Simulation summary

We ran rev-vdW-DF2 on the TS geometry for migration of atomic fluorine into the CoSi(100) surface terminated by both Co and Si (the weakest-bound atom of a 5.1 F atoms/nm² adlayer (4 per cell), others kept on the surface, between its most stable site within 2.15 Å below the surface and that 2.15–4.3 Å deep) (remark: the saddle leads to a state with a displaced host atom) and found that its vertical offset of F above the highest atoms of the clean substrate is -3.57 Å, its nearest F–Si separation is 1.75 Å, its nearest F–Co separation is 2.08 Å, its shortest distance from this fluorine atom to another fluorine atom of the layer is 6.13 Å and its Bader effective charge of F is -0.91 e. When the transition state for F diffusion into Al-terminated NiAl(100) (θ_F = 1.5 atoms/nm², between the lowest surface minimum and the lowest subsurface minimum at depth ≤ 2.15 Å) is calculated with rev-vdW-DF2, the vertical offset of F above the highest atoms of the clean substrate is -1.06 Å, the nearest F–Al separation is 1.95 Å, the nearest F–Ni separation is 2.15 Å and the Bader effective charge of F is -0.99 e.